Computed values

breaking of the Si-O bond in a cluster model of SiO2, Si(OH)3-OSi(OSiH3)3, on reaction with H3PO4 in the aqueous phase, 3 additional explicit water molecules, 1 M etchant, associative mechanism
functional: ωB97M-V/SMD//B3LYP-D4
remark: this method missed its lab check
G_rel of the reactant complex (RC) at 25 °C, with the infinitely separated reactants set to zero: 17.4 kJ/mol
G_rel of the 1st TS (forming Si–O bond, 25 °C, zero at separated reactants): 52.3 kJ/mol
Gibbs free energy at 25 °C of adduct intermediate Int1 referenced to the infinitely separated reactants: 51.0 kJ/mol
G_rel of the 2nd TS (H transfer, 25 °C, reference: reactants at infinite separation): 61.9 kJ/mol
Gibbs free energy of the second intermediate (adduct) relative to the separated reactants at 25 °C: 59.7 kJ/mol
free energy of the third transition state (Si-O bond breaking) with respect to the isolated reactants at 25 °C: 64.2 kJ/mol

alpha-aluminum oxide in No. 167, (V_O–N_O) defect complex, charge 0, C1 symmetry, local vibrational mode: the only one
functional: r²SCAN
remark: its lab check passed, but had no case like this
harmonic ¹⁴N → ¹⁵N isotope shift for the defect N atom: -22.2 cm⁻¹

gallium(III) phosphide (GaP) in No. 216, interstitial Ni at the Ga-core 90° Lomer dislocation, Burgers vector 1/2⟨110⟩, line along ⟨110⟩, glide plane (001), core structure: 5/7 ring, one defect per 15.4 Å of line
functional: r²SCAN
remark: this method missed its lab check in Si; includes the potential of a charged line, which depends on the cell; the crystal between the cell's cores is strongly sheared
dislocation binding energy with the Fermi level at the middle of the band gap, positive if attractive, defect charge 0 in the bulk and +1 at the dislocation core: 0.21 eV
defect–dislocation binding energy for q = +1, positive for attraction: 0.92 eV

quartz (silicon dioxide) in No. 154, (Na_i–Al_Si) defect complex, charge state +1, total spin 1/2, approximate point group C1
functional: DD-PBE0 on HSE06 geometries
remark: HSE06, which gave the structure, may spread the hole too far
sum of Al atomic spin populations: -0.01 electrons
sum of Na atomic spin populations: 0.00 electrons
sum of O atomic spin populations: 1.02 electrons
sum of Si atomic spin populations: -0.01 electrons

CoAl in Pm-3m, in shear on (110) along [001], other stresses relaxed
functional: r²SCAN
remark: run without spin, though a magnetic state lies lower at the highest stress
volumetric strain at a shear strain of 21%: 3.1 %
volumetric strain at a shear strain of 24.5%: 4.1 %
volumetric strain at a shear strain of 28%: 5.1 %
volumetric strain at a shear strain of 31.5%: 6.2 %
volumetric strain at a shear strain of 35%: 7.2 %

O diffusion along the Σ5 (310)[001] symmetric tilt grain boundary in bcc Nb
functional: RPBE
remark: the same calculation in r2SCAN missed its lab check
ΔE_sub of O relative to the most stable O state there: 1.23 eV
energy penalty for interstitial occupancy by O relative to its most stable state there: 0.00 eV

amorphous In-Ga oxide (In:Ga = 1:2), In atom (bonded to 6 O at 2.10 to 2.33 Å), defect-free, quenched sample 4
functional: r2SCAN with semicore states
remark: such values missed their lab check, which had only other elements; a learned potential made the glass
QCC C_Q for In-115: -164 MHz

3C-SiC in F-43m, Mo on Si's site, 3C polytype, charge 0, spin 1, about Td symmetry, nucleus: Si with 4 C at 1.89 Å, 4.36 Å from the atom with the most spin, mean of 6 alike
functional: DD-PBE0 on HSE06 geometries
local spin population from Voronoi analysis: 0.001 electrons

molybdenum (Mo) in No. 229, lead impurity atom on the (110) facet, Pb embedded in the topmost layer at the base of the step, replacing one Mo, Pb–Pb spacing 8.1 Å along the step, steps running along [1-11] between 11.5 Å terraces on non-reconstructed vicinal (5 4 -1)
functional: GGA-PBEsol
remark: the guest largely left this site as it relaxed; converged only to about 0.04 eV
work-function shift Δφ with respect to the clean surface: 0.02 eV

GaN(0001), with three Cl for every four top Ga atoms, one impact of a neutral 25 eV Ar atom, incident along the normal, aimed at a point 0.1 Å from the middle of the widest gap between the top atoms, on a line that passes 0.89 Å from Ga 0.1 Å below the top and 0.96 Å from N 0.7 Å below the top, slab at 0 K
functional: r2SCAN molecular dynamics
remark: one trajectory, not a mean
max. Ar depth relative to the highest host atom (positive below, negative above): -0.71 Å
minimum projectile–Cl separation during the impact: 2.29 Å
minimum projectile–Ga separation during the impact: 1.63 Å
minimum projectile–N separation during the impact: 1.97 Å
maximum N recoil energy in the slab: 1.41 eV
maximum Ga recoil energy in the slab: 5.81 eV

amorphous In-Ga oxide (In:Ga = 1:1), Ga atom (bonded to 4 O; 3.24 Å from the defect) at interstitial H (charge +1; as a hydroxyl; nearest metals Ga at 2.5 Å, In at 2.6 Å, In at 2.9 Å, Ga at 3.1 Å and Ga at 3.2 Å)
functional: r²SCAN
remark: such values missed their lab check; a learned potential made the glass
C_Q(⁷¹Ga): 21.0 MHz
η (EFG): 0.77

hydroxyl-covered monoclinic HfO2(001) with a bridging OH density of 7.6 × 10¹⁴ cm⁻², surface Hf atom (bonded to 6 O; 1.5 Å below the adsorbate-free surface's top heavy atom) beside the adsorbed product of the step O-H* + (O)2HfCl2* → (O)3HfCl* + HCl (earlier: HfCl4 binds at O-H and loses Cl as HCl, then the grafted group loses Cl as HCl to another O-H), coverage 0.95 × 10¹⁴ cm⁻²
functional: HSE06 ΔSCF on r2SCAN+rVV10 geometries
remark: its lab check passed, but had no case like this; the product may have lower forms; less sure for a transition metal in a compound
Hf 4f7/2 binding energy shift relative to the substrate peak: -0.24 eV

clean platinum (111) surface, ordered monolayer of the carboxylic acid C8H8O2 (R-COOH → RCOO* + ½ H2, R = benzyl), 5 molecules/nm², 2 per cell
functional: rev-vdW-DF2
remark: this kind of calculation missed its lab check
SAM thickness (uncoated surface's top atom to molecules' top atom, H atoms excluded): 7.6 Å

monoclinic ZrO2 in P21/c, Zn on Zr's site, net spin 2 μB at charge +2 and 1 μB at charge +1
functional: HSE
remark: the same atoms are lower as another defect; one charge is never the lowest (negative U); the host also self-traps holes; from an extrapolated curve; such barriers missed their lab check, and real ones can be far lower
classical activation energy for hole capture at charge +1, from the CC diagram: 0.07 eV
Marcus barrier for valence-band hole capture by the +1 charge state: 0.07 eV

hafnon (hafnium orthosilicate), Cu_Hf center, charge +1, spin 2, about C1 symmetry, nucleus: Cu with 5 O at 1.93 to 2.06 Å, part of the defect and with the most spin
functional: HSE
remark: a lower, rearranged state exists
local spin population from Voronoi analysis: 1.072 electrons
s contribution to the site's PAW-sphere spin magnetisation: -0.007 electrons
PAW-sphere p spin population of the atom: -0.003 electrons
integrated d spin density inside the atomic PAW sphere: 1.079 electrons

Ti2N in P42/mnm, P migration by the interstitial mechanism, at rest P takes a site of N and pushes that atom out, at the highest saddle for diffusion along [001], P next to 6 Ti and 2 N
functional: r²SCAN
d_min(P-Ti): 2.19 Å
d_min(P-N): 2.64 Å
distance between the P atom and the closest Ti site of the perfect lattice: 1.78 Å
P hop length: 0.72 Å